Calculated properties

Bi2Mg2La (P-3m1, no. 164) by r²SCAN+rVV10 -> formation energy -0.64 eV/atom
SrCu4Al4 (I4/m) by DFT-r2SCAN -> resistivity times mean free path along worst axis 44.0 ×10⁻¹⁶ Ω m²
Tl2SnGeCl6 (Cm) by r²SCAN+rVV10 -> electron density of states mass 1.3 m_e, effective density of conduction states at 300 K 3.9e+19 per cm³, distance to the next conduction band 0.32 eV, hole mass 1.3 m_e, hole density of states mass 2.5 m_e, effective density of valence states at 300 K 9.9e+19 per cm³
monoclinic YbO2H by r²SCAN shifted to the HSE06 gap -> refractive index at 589 nm (perpendicular to the ab plane) 1.78, refractive index at 589 nm (along b) 1.83, refractive index at 589 nm (along a) 1.85
Cs2H4TeO6 (C2/c) by r²SCAN+rVV10 -> formation energy -1.38 eV/atom
Sn9Au4Ca11 (Cmmm, no. 65) by DFT-r2SCAN -> nearest neighbours (Ca–Au) 2.96 Å, nearest neighbours (Au–Sn) 3.03 Å, nearest neighbours (Ca–Sn) 3.28 Å
HfNb (P4/nmm) by DFT-r2SCAN -> interband ε2 (3 eV) 15, interband ε2 (5 eV) 15
Ga3PtY2 (Fmmm, no. 69) by DFT-r2SCAN -> electrons per atom (filled shells, Ga 4p) 2.3, band centre from the Fermi level (filled shells, Ga 4p) -2.83 eV
C8H11CdN9O10 (P-1, no. 2) by r²SCAN+rVV10 -> electrons per atom (filled shells, Cd 4d) 10, band centre from the valence band top (filled shells, Cd 4d) -6.31 eV, electrons per atom (filled shells, C 2p) 2.2, band centre from the valence band top (filled shells, C 2p) -5.50 eV, electrons per atom (filled shells, O 2p) 4.5, band centre from the valence band top (filled shells, O 2p) -3.40 eV
SnRu3Sc4 (R-3m, no. 166) by DFT-r2SCAN -> formation energy -0.64 eV/atom
AlCu14Co (Amm2, no. 38) by DFT-r2SCAN -> formation energy -0.01 eV/atom
Sn6Rh7Sc4 (Im-3m, no. 229) by DFT-r2SCAN -> unscreened plasma energy of free electrons 2.82 eV, lowest plasmon 15.14 eV, sunlight absorbed by an opaque piece 46 %, daylight through a 10 nm film 20 %, mean interband ε2 from 800 to 2500 nm 24
SnRhEr (P-62m, no. 189) by DFT-r2SCAN -> interband ε2 (3 eV) 15, interband ε2 (5 eV) 9.4
C16H12Cl2N4Zn (P-1, no. 2) by r²SCAN+rVV10 -> theoretical least direct gap 2.40 eV
Al5Mn (P6322, no. 182) by DFT-r2SCAN -> plasma frequency 2.76 eV, rms Fermi velocity 3.28 ×10⁵ m/s, resistivity times mean free path 23.0 ×10⁻¹⁶ Ω m², lowest plasma frequency 2.74 eV, highest plasma frequency 2.81 eV, resistivity times mean free path along best axis 21.9 ×10⁻¹⁶ Ω m²
Ga5Ba5Ge (P-6m2, no. 187) by DFT-r2SCAN -> plasma frequency 2.43 eV, rms Fermi velocity 4.08 ×10⁵ m/s, resistivity times mean free path 37.3 ×10⁻¹⁶ Ω m², lowest plasma frequency 2.21 eV, highest plasma frequency 2.54 eV, resistivity times mean free path along best axis 35.9 ×10⁻¹⁶ Ω m²
Nb3V2W4 (P-3m1) by DFT-r2SCAN -> mean Bader charge (Nb) 0.49 e, mean Bader charge (V) 0.75 e, mean Bader charge (W) -0.74 e
VTi4 (P-1, no. 2) by DFT-r2SCAN -> log moment slope with log volume 3.85, hydrostatic bulk modulus 110 GPa
BaSnF6 (Fm-3m) by DFT-r2SCAN -> theoretical least direct gap 6.82 eV, theoretical band gap with spin-orbit coupling 6.81 eV
MoVTa6 (I4/mmm, no. 139) by DFT-r2SCAN -> formation energy -0.06 eV/atom
SnTl2TeO6 (P-31c, no. 163) by r²SCAN+rVV10 -> electrons per atom (filled shells, O 2p) 5.0, band centre from the valence band top (filled shells, O 2p) -3.37 eV
Mg3Rb2Cl8 (C2/m, no. 12) by r²SCAN+rVV10 -> electrons per atom (filled shells, Rb 4p) 6.0, band centre from the valence band top (filled shells, Rb 4p) -8.47 eV, electrons per atom (filled shells, Cl 3p) 5.8, band centre from the valence band top (filled shells, Cl 3p) -1.29 eV
AlGaPt2La (P4/nmm, no. 129) by DFT-r2SCAN -> interband ε2 (0.5 eV) 69, interband ε2 (0.75 eV) 44, interband ε2 (1 eV) 34, interband ε2 (1.25 eV) 25, interband ε2 (1.5 eV) 17, interband ε2 (2 eV) 12
SnZrS4 (C2/m, no. 12) by r²SCAN+rVV10 -> volume 23.2 Å³/atom